At the r2SCAN+rVV10//rev-vdW-DF2 level, the reaction 2 Al(CH3)3(g) + 5 MoO2Cl2(g) → Mo(s) + 4 MoOCl2(g) + 2 AlCl(g) + 6 CO(g) + 9 H2(g) (remark: this method missed its lab check, putting depositions too far uphill) shows an electronic reaction energy of 21.06 eV, a reaction free energy with each gas at 1 bar (200 °C) of 10.16 eV, a reaction free energy with each gas at 1 bar (300 °C) of 8.28 eV and a reaction free energy with each gas at 1 bar (400 °C) of 6.40 eV.